Calculated properties

In the lab, CdSe (F-43m) shows a band gap of 1.7 eV (sphalerite, 300 K, direct). zinc-blende CdSe (space group F-43m) was studied in SCAN+rVV10, where its calculated bandgap equals 0.92 eV.
Within DFT (r2SCAN), Ag2CaGeCl6 (space group R3, #146) is found to have a cell volume per atom of 25.2 A^3/atom.